{"formula": "Mg8PtAu2", "sg": "C2/m, #12", "xc": "DFT (r2SCAN)", "volume [Å³/atom]": 19.2}
{"formula": "C12H16CuN2O8", "sg": "P-1", "xc": "r2SCAN+rVV10", "computed band gap [eV]": 1.78}
{"formula": "YTa2Ru3", "sg": "P4/mmm", "xc": "DFT (r2SCAN)", "states at the Fermi level [per eV per atom]": 0.30}
{"formula": "FeRhO4", "sg": "P21/c, #14", "xc": "r2SCAN+U", "mean Bader basin volume (Fe) [Å³]": 7.2, "mean Bader basin volume (Rh) [Å³]": 10.3, "mean Bader basin volume (O) [Å³]": 11.0}